Calculated properties

r2SCAN+rVV10 gives dimanganese nitride [P-31m] a net spin moment of 1.66 μB per atom. DFT (LDA) gives CrMo2N5W2 [P3m1] (at 15 GPa) an electronic DOS in a window of about ±0.4 eV centered on the Fermi energy of 0.607 states/eV per atom. DFT (PBEsol) predicts that Li3Ni7 [C2/m] has a theoretical density of 6.823 g cm⁻³, a nearest-neighbor distance averaged over all atoms of 2.393 angstrom, a cell parameter a of 12.32 angstrom, a unit-cell parameter b of 3.534 angstrom, a c lattice constant of 4.881 angstrom and a lattice angle β of the conventional cell of 98.59 degrees. r2SCAN+rVV10 gives GeMnSe4 [C2/m] (spins alternating (110) planes) a net spin moment of 0.00 μB per atom. B1WC predicts that AgI6Na [P-1] has a calculated energy band gap of 1.02 eV. DFT (r2SCAN) predicts that Al3CoHfNi2Zr2 [Amm2] (-2% biaxial strain in the (001) plane) has a longest Al bond length in the first coordination shell of 2.996 angstrom and a strain perpendicular to the (001) plane of 2.087 %. DFT (r2SCAN) predicts that B4As3P [P-43m] has a cell parameter a of 4.722 angstrom, a theoretical density of 4.716 g cm⁻³ and a nearest-neighbor distance averaged over all atoms of 2.018 angstrom. hybrid DFT (HSE06) gives GeRh2Ti [Fm-3m] a calculated energy band gap of 0.00 eV.